First-principles data

According to HSE06, Na7O2I2Cl (I4/mmm, No. 139) has a computed Eg^dir of 3.64 eV, a bandgap calculated with spin–orbit coupling (SOC) of 3.59 eV and a computed SOC-corrected minimum direct gap of 3.59 eV.
At the r²SCAN level, Nd4Cu2O7 (C2/m) shows a hole mass parallel to the c-axis of 1.6 m0 and an effective mass of holes in the b direction of 3.4 m0.
According to r²SCAN, WMn4Ru (F-43m, No. 216) has a principal component of the electric field gradient at the tungsten site of -11.3 ×10²¹ V/m², an EFG asymmetry parameter η at the W site of 0.00, a principal component of the electric field gradient at the manganese site of -3.37 ×10²¹ V/m², an EFG asymmetry parameter η at the Mn site of 0.03, a Mn quadrupolar coupling constant CQ (absolute value) of 26.9 MHz and a max. NQR freq. (Mn) of 8.07 MHz.
At the r2SCAN+U level, TlInNpCl6 (P42nm, No. 102) shows a Tl 6s orbital occupancy per atom of 2.0, an occupied Tl 6s band center relative to the valence band maximum of -3.71 eV, a Tl 6p orbital occupancy per atom of 0.6, an In 5s orbital occupancy per atom of 1.9, an occupied In 5s band center relative to the valence band maximum of -1.94 eV and an In 5p orbital occupancy per atom of 0.7.